Calculated properties

W (Im-3m), F trapped at a vacancy, F next to 5 W, including the vacancy's formation, F taken from F2 gas by PBEsol on rescaled r2SCAN geometries (remark: not checked against measurements) -> solution energy without ZPE correction 2.20 eV, zero-point-corrected dissolution energy (zero-point term from r²SCAN) 2.20 eV